Computed values

Ca₂PdCu (10-1) in P2₁/m, monoclinic, Cu termination above Ca; r2SCAN; half the trace of the surface stress tensor (tensile positive): 0.0 N/m
AuIn₄S₃ (001) in Pmmn, orthorhombic, 2 S termination above 2 In; r2SCAN+rVV10; half the trace of the surface stress tensor (tensile positive): 1.2 N/m
BaCaSiS₄ (10-1) in P2₁/m, monoclinic, Ca termination above 3 S; r2SCAN+rVV10; half the trace of the surface stress tensor (tensile positive): 0.3 N/m
Sc₅AsS₄ (011) in Immm, orthorhombic, a half-occupied layer of Sc termination above S, Sc, S, Sc and As; r2SCAN; half the trace of the surface stress tensor (tensile positive): 0.3 N/m
NiPt₄ (121) in I4/m, tetragonal, NiPt₄ termination above NiPt₄; r2SCAN; half the trace of the surface stress tensor (tensile positive): 4.0 N/m
Ti₂OF₅ (101) in I4/mmm, tetragonal, a half-occupied layer of F termination above Ti; r2SCAN; half the trace of the surface stress tensor (tensile positive): 0.0 N/m
UCu₂Ge₂ (101) in I4/mmm, tetragonal, a half-occupied layer of U termination above Cu; r2SCAN; half the trace of the surface stress tensor (tensile positive): 0.9 N/m
Y₃Zn₃Al₂ (010) in Cmcm, orthorhombic, 2 Y termination above 2 Zn; r2SCAN; half the trace of the surface stress tensor (tensile positive): 0.0 N/m
BaCaAu₂In₂ (10-10) in P-3m1, trigonal, a half-occupied layer of BaCa termination above AuIn; r2SCAN; half the trace of the surface stress tensor (tensile positive): 0.2 N/m
Sr2CuInO3S in P4/nmm, (102) surface, ending in O over In, SrO and Cu; r2SCAN; half the trace of the surface stress tensor (tensile positive): 1.4 N/m
TiCoSi (101) in Pnma, orthorhombic, Si termination above Ti; r2SCAN; half the trace of the surface stress tensor (tensile positive): 0.6 N/m
α-V₃S (110), V termination above 2 V; r2SCAN; half the trace of the surface stress tensor (tensile positive): -0.9 N/m
Ge₃Se₄ (20-1) in C2/m, monoclinic, Se termination above Ge; r2SCAN; half the trace of the surface stress tensor (tensile positive): -0.1 N/m
YCoIn₅ (100) in P4/mmm, tetragonal, a half-occupied layer of In termination above YCoIn₂; r2SCAN; half the trace of the surface stress tensor (tensile positive): 1.9 N/m
TeSe₂ (10-110) in R-3m, rhombohedral, Se termination above Se, Te and Se; r2SCAN+rVV10; half the trace of the surface stress tensor (tensile positive): 0.1 N/m
TbRuB2 in Pnma, (100) surface, ending in Tb over 2 B; r2SCAN; half the trace of the surface stress tensor (tensile positive): 1.7 N/m
cubic Laves phase GdIr₂ (100), a half-occupied layer of Ir termination above Gd; r2SCAN; half the trace of the surface stress tensor (tensile positive): 2.4 N/m
HfTe in P-6m2, (0001) surface, ending in half a plane of Te over Hf; r2SCAN; half the trace of the surface stress tensor (tensile positive): 3.0 N/m
Ta₂CN (110) in P4/mmm, tetragonal, Ta₂CN termination above Ta₂CN; r2SCAN; half the trace of the surface stress tensor (tensile positive): 6.4 N/m
Bi₂WO₆ (bismuth tungsten oxide) in C2/m, monoclinic, (010) facet, Bi₂WO₆ termination above Bi₂WO₆; r2SCAN; half the trace of the surface stress tensor (tensile positive): -0.6 N/m
GeV₄S₈ (001) in I-4m2, tetragonal, 4 S termination above 2 V; r2SCAN; half the trace of the surface stress tensor (tensile positive): 0.7 N/m
antiperovskite Sr3PbO in Pm-3m, (110) surface, ending in half a plane of Sr over SrPbO; r2SCAN+rVV10; half the trace of the surface stress tensor (tensile positive): 0.4 N/m
Ru₂Al₃ (001) in I4/mmm, tetragonal, Al termination above Ru; r2SCAN; half the trace of the surface stress tensor (tensile positive): 2.3 N/m
SrGaGe (10-10) in P6₃/mmc, hexagonal, a half-occupied layer of Sr termination above GaGe; r2SCAN; half the trace of the surface stress tensor (tensile positive): 0.7 N/m
NiAs-type IrSn (10-10), Sn termination above 2 Ir; r2SCAN; half the trace of the surface stress tensor (tensile positive): 0.1 N/m
CaBi₂RhO₆ (10-1) in P2₁/c, monoclinic, 2 O termination above O; r2SCAN; half the trace of the surface stress tensor (tensile positive): 0.7 N/m
Zr₂Te (101) in Pnma, orthorhombic, Zr termination above Zr, Zr, 2 Te and Zr; r2SCAN; half the trace of the surface stress tensor (tensile positive): -0.7 N/m
cubic Laves phase lanthanum dialuminide (111), a half-occupied layer of Al termination above La; r2SCAN; half the trace of the surface stress tensor (tensile positive): 2.1 N/m
TiTe₅ (041) in Cmcm, orthorhombic, Te termination above Te, a half-occupied layer of Ti, Te, 2 Te, Te and 2 Te; r2SCAN+rVV10; half the trace of the surface stress tensor (tensile positive): 0.4 N/m
Co2HfGa in Fm-3m, (111) surface, ending in half a plane of Hf over Co; r2SCAN; half the trace of the surface stress tensor (tensile positive): 2.9 N/m
Ba3AlAs3 in Cmce, (001) surface, ending in Ba over 2 Ba; r2SCAN+rVV10; half the trace of the surface stress tensor (tensile positive): 0.7 N/m
BaZnGeSe4 in Ama2, (100) surface, ending in half a plane of Ba over Se; r2SCAN+rVV10; half the trace of the surface stress tensor (tensile positive): -0.1 N/m